DFT results

indium(III) selenide (In2Se3) in No. 44 by r2SCAN+rVV10 and r2SCAN → wavenumber of the most intense infrared band 173 1/cm, infrared intensity IIR of the strongest IR-active phonon 296 km/mol, ΣI_IR 881 km/mol, largest ωLO among the polar modes 255 1/cm
Sr6SeS5 in No. 12, p-type conduction by r2SCAN + spin-orbit coupling → absolute Seebeck coefficient S(T = 900 K) at doping level N = 1e+18 cm⁻³ 712 μV/K, absolute Seebeck coefficient S(T = 900 K) at doping level N = 1e+19 cm⁻³ 514 μV/K, absolute Seebeck coefficient S(T = 900 K) at doping level N = 1e+20 cm⁻³ 320 μV/K, absolute Seebeck coefficient S(T = 900 K) at doping level N = 1e+21 cm⁻³ 148 μV/K
MgCdZn2S4 in I-42m, at 300 K by r2SCAN → median mean free path (MFP) of heat-conducting phonons 210 nm, median speed of heat-carrying phonons 2.5 km/s, median relaxation time τ of the heat carriers 76 ps
Sr2ScAlO5 in Ima2 by HSE06 → electronic contribution to the dielectric constant 3.34, index of refraction (n) 1.83, linear birefringence 0.072, reflectivity below the band gap 0.086, electronic dipole polarizability 12.9 Å³ per formula unit
ZrLa6O12 in No. 148 by r2SCAN (remark: has imaginary modes) → maximum imaginary frequency in the phonon spectrum (given as negative) -84 1/cm
BiPdSbO6 in P312 by r2SCAN + spin-orbit coupling (remark: The undoped crystal's own electrons and holes change the coefficient by 10 μV/K or more up to 10¹⁹ per cm³ at 900 K, and the second set's often at heavier doping and lower temperature too. Those values hang on the gap, and on giving electrons and holes the same relaxation time. r2SCAN usually makes a gap too narrow. HSE06 gives these bands a gap of 1.62 eV) → Seebeck coefficient Sa of the undoped material at 600 K -546 μV/K, Seebeck coefficient Sa of the undoped material at 900 K -361 μV/K, Seebeck tensor component Scc at 600 K without doping -243 μV/K, Seebeck tensor component Scc at 900 K without doping -190 μV/K
Ba2ZnAsN in P21/m, electrons by r2SCAN + spin-orbit coupling (remark: The undoped crystal's own electrons and holes change the coefficient by 10 μV/K or more up to 10¹⁹ per cm³ at 900 K, and the second set's often at heavier doping and lower temperature too. Those values hang on the gap, and on giving electrons and holes the same relaxation time. r2SCAN usually makes a gap too narrow. HSE06 gives these bands a gap of 1.31 eV) → absolute Seebeck coefficient S(T = 300 K) at doping level N = 1e+18 cm⁻³ -593 μV/K, absolute Seebeck coefficient S(T = 300 K) at doping level N = 1e+19 cm⁻³ -395 μV/K, absolute Seebeck coefficient S(T = 300 K) at doping level N = 1e+20 cm⁻³ -202 μV/K, absolute Seebeck coefficient S(T = 300 K) at doping level N = 1e+21 cm⁻³ -53 μV/K
Lu2BaO4 in No. 63, 300 K by r2SCAN → upper cut-off frequency enclosing 50% of the integrated spectral thermal conductivity κ(ω) 68 1/cm, upper cut-off frequency enclosing 90% of the integrated spectral thermal conductivity κ(ω) 147 1/cm
Zn2InPN4 in Pmn21, N 1s core level, reference: TiN, in space group 225 by r2SCAN → binding energy relative to the valence band maximum 396.01 eV, BE shift -1.16 eV, ΔBE (initial-state contribution) -2.13 eV, screening correction to the initial-state core-level shift 0.97 eV
VBaO3Cl in No. 62, p-type conduction by HSE06 + spin-orbit coupling → peak relaxation-time-normalized power factor at 300 K 11 ×10¹⁰ W/(m K² s), peak relaxation-time-normalized power factor at 600 K 11 ×10¹⁰ W/(m K² s), peak relaxation-time-normalized power factor at 900 K 10 ×10¹⁰ W/(m K² s)
Sc2TeS2 in No. 71 by r2SCAN and r2SCAN+rVV10 → static dielectric constant κ 19.1
RuCa2SbO6 in No. 14, 600 K by r2SCAN → force from third-order IFCs as % of that from second-order IFCs at classical thermal displacements 24, percentage contribution of four-phonon processes to the scattering of heat-carrying phonons 15, Wigner coherence term as a percentage of total κL 22